Simulation summary

Task: estimate the PBE0@PBE result for a (110)-oriented surface of beta-cristobalite SiO2 (I-42d) (5.3 Å thick).
Answer: conduction band minimum below the vacuum level 2.33 eV
Experimentally, SiO2 (phase not stated) has an electron affinity of 0.9 eV.

Task: estimate the PBE0@PBE result for a sheet of MoSSe (Pm) (1 layer) (remark: doubtful).
Answer: conduction band minimum below the vacuum level 3.62 eV

Q: What does rev-vdW-DF2 give for Ti2ZrS3Se3 (P3m1)?
A: The density of electronic states g(E) within roughly 0.4 eV on either side of the Fermi level is 0.273 states/eV per atom.

Task: estimate the r2SCAN+rVV10 result for Bi substituting for S in Ga2SeS (P-6m2) (1 in 8).
Answer: substitutional energy 2.88 eV

Q: What does r2SCAN give for Pb4TeSe3 (R3m)?
A: The calculated bandgap energy is 0.78 eV.

Task: estimate the PET-OMat-S (machine-learned potential) result for a (010)-oriented surface of AuAlAsBr (Cc) (22.8 Å thick).
Answer: specific surface energy 0.22 J/m^2

Task: estimate the PBE result for HgSb4 (P2_1/c).
Answer: calculated smallest valence-to-conduction band gap at the same k-point 0.713 eV

Task: estimate the r2SCAN result for Pb3GeSn2 (Imm2).
Answer: density of electronic states g(E) within roughly 0.2 eV on either side of the Fermi level 0.158 states/eV per atom

Q: What does r2SCAN give for Ba2CaWO6 (I4/m)?
A: The ΔEf is -3.07 eV per atom.

Q: What does PBEsol give for a (10-10)-oriented surface of Fe2P-type Pt2Ge (5.9 Å thick)?
A: The specific surface energy is 1.64 J/m^2.

Q: What does LDA give for the (010) surface of RbAgHfTe3 (P21/m) (6.3 Å film)?
A: The vacuum work function is 4.37 eV.

Q: What does rev-vdW-DF2 give for the (110) surface of zinc-blende GaAs (F-43m) (4.0 Å film)?
A: The VBM depth below vacuum is 5.33 eV.
In the lab, the (110) surface of GaAs (F-43m) shows an ionisation energy of 5.5 eV (zinc blende, single crystal, (110) face, cleaved in UHV).